Simulation summary

1. triclinic Sb6SSe3Te5 in P1, no. 1, neutral selenium vacancy (site 2 of 3), 30-atom host supercell: r2SCAN+D3(BJ) average outward movement of the atoms coordinating the defect site -0.108 Å, maximum change in position of a host atom 0.401 Å
2. SrZnB2O5 in C2, neutral Ar interstitial, 27-atom cell: DFT-HSE06 calculated maximum gap around the Fermi energy 5.526 eV, calculated occupied-unoccupied gap 5.526 eV
3. hexagonal FePdNi6 in P-6m2, no. 187, neutral nickel vacancy (site 1 of 2), 24-atom supercell, elemental reference states: DFT-r2SCAN (remark: doubtful: it includes the strain energy of another functional's geometry) E_f 1.2 eV
4. tetragonal RhCo4Ga5 in P4/mmm, no. 123: PBEsol+SOC near-Fermi-level density of states (DOS, window half-width ≈ 0.2 eV) 0.560 states/eV per atom, max. atomic spin moment ms 0.180 μ_B, magnitude of the largest atomic orbital magnetic moment 0.011 μ_B
5. tetragonal Au2CuAg5 in I4/mmm, no. 139: EAM (force field) isotropic aggregate VS 1.744 km/s, ΘD (elastic) 230.7 K
6. tetragonal MgYSc in P4/nmm, no. 129: WC (remark: doubtful: it includes the strain energy of another functional's geometry) formation enthalpy 0.0 eV per atom
7. HfFeB4 in Cmmm: MACE-MPA-0 (machine-learned potential) wavenumber of the lowest-lying optical phonon at the Brillouin zone centre (negative if imaginary) 105.8 cm⁻¹
8. monoclinic Mg4Pt5Sn6 in Cm, no. 8, neutral platinum vacancy (site 1 of 5), 45-atom supercell, elemental reference states: DFT-r2SCAN E_f 2.4 eV
9. tetragonal HfPd2Ag in P4/mmm, no. 123, neutral interstitial hydrogen atom, 32-atom host supercell: optB88-vdW near-Fermi-level density of states (DOS, window half-width ≈ 0.4 eV) 0.367 states/eV per atom
10. tetragonal ordered ScHf0.5Zr2.5N4 in I4/mmm, no. 139: PET-OMat-S (machine-learned potential) formation enthalpy -1.9 eV per atom
11. hexagonal Sc2S in P6_3/mmc, no. 194, (10-10) facet, film 11.9 angstroms in thickness: DFT-r2SCAN surface energy γ 1.4 J/m2
12. Tl2HgSiSe4 in I-42m, (100) surface, 11.9 Å film: DFT-PBEsol ionisation energy 5.4 eV
13. CsCo2S2 in I4/mmm, (100) surface, 3.7 Å film: PET-OMat-S (machine-learned potential) surface energy γ 0.4 J/m2
14. tetragonal TaW2Mo4 in I4mm, no. 107, (110) facet, film 8.9 angstroms in thickness: DFT-r2SCAN surface energy γ 3.2 J/m2
15. monoclinic ordered Sn0.2Ge0.4Si0.4 in C2/m, no. 12, (110) facet, d_slab = 8.0 Å, hydrogen termination: HSE03 ionisation energy 5.1 eV
16. orthorhombic Ti2PtPd in Cmmm, no. 65, neutral interstitial oxygen atom, 32-atom host supercell: DFT-PBEsol near-Fermi-level density of states (DOS, window half-width ≈ 0.4 eV) 1.007 states/eV per atom